[RPA@r²SCAN] C2NTiV2 (space group C2, monoclinic): ΔH_mix relative to Ti3C2N (Immm) and V3C2N (Immm) = 5.661 meV atom⁻¹